First-principles data

compound  space group  method  result
Ba2RhPd  P63/mmc, #194  rev-vdW-DF2  volume 35.9 Å³ per atom
monoclinic sodium nickel dioxide  -  r2SCAN+U  free path beyond which half of the heat is carried at 300 K by the Boltzmann equation in r2SCAN+U 18.6 nm; share of the heat-carrying phonons' scattering that is by four-phonon collisions at 300 K by the Boltzmann equation in r2SCAN+U 7.8 %